Computed values

When Nb₂Y₅O₁₂ (space group C2/m) is calculated with HSE06 hybrid DFT, the calculated energy gap is 1.73 eV.
When Ir₆MnV (space group P4/mmm) is calculated with r2SCAN meta-GGA, the ε2^inter(0.5 eV) is 103, the ε2^inter(0.75 eV) is 66, the ε2^inter(1 eV) is 51, the ε2^inter(1.25 eV) is 51, the ε2^inter(1.5 eV) is 50 and the ε2^inter(2 eV) is 46.
When CuRuGd (space group Imma) is calculated with r2SCAN meta-GGA, the atomic volume is 17.1 Å^3/atom.
We ran r2SCAN meta-GGA on Y5Mg (space group C2/m) and found that its formation energy from the elements is 0.03 eV per atom.
When Ga₂Cu₃Ni₄ (space group P3̄m1) is calculated with r2SCAN meta-GGA, the electron occupation of the 3d subshell per nickel atom is 8.9, the centre of gravity of the occupied Ni 3d states with respect to the Fermi energy is -1.82 eV, the electron occupation of the 3d subshell per copper atom is 9.7, the centre of gravity of the occupied Cu 3d states with respect to the Fermi energy is -3.14 eV, the electron occupation of the 4s subshell per gallium atom is 1.3 and the centre of gravity of the occupied Ga 4s states with respect to the Fermi energy is -7.61 eV.
When Ca2Pd3PtGa4 (space group P-4m2) is calculated with r2SCAN meta-GGA, the ε2^inter(3 eV) is 5.1 and the ε2^inter(5 eV) is 5.6.
When Zn₅Au₇ (space group C2/m) is calculated with r2SCAN meta-GGA, the unscreened Drude plasma energy is 7.24 eV, the lowest principal unscreened plasma frequency is 6.65 eV, the quasi-static Q_LSPR (−ε1/ε2) at 633 nm is 1.3, the αs (opaque sample) is 20 %, the T_lum (film thickness 10 nm) is 29 % and the hyperbolic spectral bandwidth Δ(ħω) is 0.00 eV.
When Al₄Mn₁₃Sb₂Si₂O₂₈ (space group C2/m) is calculated with r2SCAN+U, the effective density of states for holes at T = 300 K is 9.2e+20 per cm³, the separation of the two highest valence bands in the VBM spin channel is 0.00 eV and the absolute VBM↑–VBM↓ separation is 0.01 eV.
When MnCeCl₆ (space group C2/m) is calculated with r2SCAN+U+rVV10, the DOS effective mass md* of the conduction band is 29 m0, the effective conduction band density of states (300 K) is 4e+21 per cm³, the energy of the next same-spin conduction band above the lowest conduction band is 0.08 eV, the energy separation to the opposite-spin conduction band minimum is 0.09 eV, the mh is 2.1 m0 and the in-plane hole mass is 2.0 m0.
When Ca2Fe2O7 (space group Imma) is calculated with r2SCAN+U, the total magnetic moment per atom is 0.00 μ_B/atom.
When In7Ga (space group Fm-3m) is calculated with r2SCAN meta-GGA, the formation energy from the elements is 0.03 eV per atom.
We ran r2SCAN+rVV10 on C₂₄H₂₄N₆O₈S₂Zn (space group P1̄) and found that its electron occupation of the 2p subshell per nitrogen atom is 3.5, its occupied N 2p band center relative to the valence band maximum is -5.12 eV, its electron occupation of the 1s subshell per hydrogen atom is 0.6, its occupied H 1s band center relative to the valence band maximum is -6.56 eV, its electron occupation of the 3d subshell per zinc atom is 10 and its occupied Zn 3d band center relative to the valence band maximum is -5.31 eV.